Formula	Space group	System	Functional	Remark	Defect formation energy E^f for a mid-gap Fermi level [eV]
BaGeSi3O9	P-6c2	oxygen interstitial, growth conditions most conducive to defect formation	r²SCAN with HSE06 band edges	further charges may be stable	2.87
clinopyroxene ZnSiO3	C2/c	P on Si's site, in the growth that favours it most	r²SCAN with HSE06 band edges	-	-0.53